1. interstitial C at the coincidence interface of C54 TiSi2(001) with bcc Ta(110), one solute atom per 1.18 nm², matched at 6:15 surface cells, rotated by 10.7°, Ta strained by 1.6% and 0.2%, with a the shortest axis and c the longest: RPBE (remark: the same calculation in r2SCAN missed its lab check; an idealized interface, with no sites tried inside the Ta; the conductor would break within itself first) Rice-Wang ΔW_sep per solute, solute retained on the cleaved Ta surface (< 0 embrittling) -0.24 eV
2. gaseous SiMe2(iPr)⁺, singlet, cation of: isopropyldimethylsilicon: ωB97X-D3(BJ) shortest centre–ligand Si–C bond distance 1.826 angstrom, longest Si–C distance from the central atom to a ligand 1.833 angstrom, C-Si-C bond angle (min.) 119 deg, widest angle at silicon between two Si–C bonds 121 deg
3. vacuum-separated HfO2 (100) slab containing 6 cation planes and constructed from the non-centrosymmetric orthorhombic structure (space group Pca2_1), bulk P along [001], H2O surface density of 4 per 25 Å² on each of the two faces: LDA on r²SCAN+rVV10 geometries (remark: the same calculation in r2SCAN+rVV10 missed its lab check) γ_surf (mean of both faces, relative to the crystal and free H2O at 0 K) -1.80 J/m2, total-energy change on adsorption per H2O added to the pristine slab (negative if stabilizing) -1.465 eV
4. CH2C adsorbed on the Ir(111) surface: rev-vdW-DF2 net charge of the adsorbed species by Bader analysis -0.31 e, work function shift on adsorption at 1 adsorbate per 1.03 nm² -0.39 eV, highest adsorbate normal-mode frequency (harmonic approximation) 3098 cm-1
5. gaseous Si(NEt2), name: (diethylamido)silicon: CCSD(T)//ωB97X-D3(BJ) (remark: not checked against measurements) vertical ionization potential 6.32 eV, AIE 6.11 eV
6. Ca-alloyed SrTiO3 perovskite with 4 Ca on the Sr sublattice per 8 formula units, one quasi-random cell, (001) film at -3% biaxial strain, space group P42mc: r²SCAN+rVV10 (remark: not checked against measurements; for one orientation of the dopants) effective coordination number of Ca 8.3, Δr_max(Ca) from the ideal site 0.65 angstrom, average distance from Ti to its bonded neighbors 1.896 angstrom, shortest Ti bond length 1.803 angstrom, effective coordination number of Ti 5.1, Δr_max(Ti) from the ideal site 0.28 angstrom
7. diamond cubic Si, (Pt_Si + F_i) complex, charge 0, spin 1/2, about Cs symmetry, nucleus: Si with 4 Si at 2.35 to 2.37 Å, 3.81 Å from the atom with the most spin, mean of 2 alike: PBEsol on HSE06 geometries (remark: not a gapped ground state in this method; sensitive to the k-mesh) atomic spin population (Voronoi partitioning) 0.030 electrons
8. methylated amorphous SiO2 with 2.8 × 10¹⁴ Si-CH3/cm² and 1.4 × 10¹⁴ OH/cm² (SiOCH model), tetrakis(ethylmethylamido)hafnium adsorbed, 1.45 nm² supercell: HSE06-D3(BJ)//r²SCAN+rVV10 (remark: not checked against measurements; one patch of a glass that a learned potential made; the slab may have a lower form) adsorption energy for molecular (undissociated) adsorption, negative if favorable -1.19 eV